Calculated properties

beta-Ga2O3, Ag_Ga center, Ga sublattice position coordinated by 6 O atoms, mean separation 2.00 Å, total spin magnetization 1 μB (charge state +1), 2 μB (charge state 0) by HISS (remark: the host also self-traps holes; such values missed their lab check) → E_em for hole capture at q = 0 (vertical, if radiative) 0.35 eV, vertical absorption energy for exciting a valence band electron to the defect at charge +1 2.55 eV
F-atom loss on electron ionization of gaseous ZnF(OH) (products: Zn(OH)⁺ + F + 2 e⁻) by r2SCAN-D4//ωB97X-D3(BJ) (remark: not checked against measurements) → thermochemical onset at 0 K 14.07 eV
Y-Ta co-doped m-Hf0.5Zr0.5O2 (P21/c), 12.5 cat% Y and 12.5 cat% Ta, zero pressure, one Hf12Zr12Y4Ta4O64 SQS by PBEsol (remark: not checked against measurements) → average high-frequency dielectric constant ε_∞ 5.15
TiSi(210) surface reaction SiH3Br* → SiH3* + Br* (Si-terminated slab, cell edges b < c < a) by rev-vdW-DF2 (remark: this method missed its lab check; it probably has a faster way to split) → activation energy (E_a) relative to the adsorbed reactant state 0.02 eV, energy of the activated complex relative to the reactant in the gas phase -1.59 eV
reaction Ti(N(CH3)2)2Cl2(g) + 2 SiH3CH3(g) → TiSi2(s) + 2 CH3NCH2(g) + 2 H2(g) + 2 CH4(g) + 2 HCl(g) by RPBE//rev-vdW-DF2 (remark: this method missed its lab check, putting depositions too far uphill) → reaction energy (electronic) 3.38 eV, free energy of reaction, ΔG_r, at 200 °C and a partial pressure of 1 bar for each gas 0.22 eV, free energy of reaction, ΔG_r, at 300 °C and a partial pressure of 1 bar for each gas -0.37 eV, free energy of reaction, ΔG_r, at 400 °C and a partial pressure of 1 bar for each gas -0.97 eV
gaseous RhCl(OH)⁻, triplet, anion of: chloro(hydroxo)rhodium by B2GP-PLYP-D3(BJ)//ωB97X-D3(BJ) (remark: the singlet is spin-contaminated, so the true gap is probably about twice this) → singlet energy relative to the triplet (without ZPE) 0.40 eV
O guest atom in an interstitial hole of the asymmetric 86° (8 -9 1 5)/(4 -3 -1 -15) grain boundary of A3 (hcp) Ru, ML-potential energy ranking 89 of 143 (1 = lowest energy), solute loading 0.97 atoms per nm² by RPBE (remark: not checked against measurements; may depend on the cell's size) → solute energy relative to that at its most favourable site in bulk Ru (negative values indicate a segregation tendency) -0.77 eV
low quartz (SiO2), B_Si–S_O pair, charge +2, C1 symmetry, local vibrational mode: the highest of 2 by PBEsol at r2SCAN's lattice (remark: its lab check passed, but had no case like this) → harmonic vibrational wavenumber 1463 cm⁻¹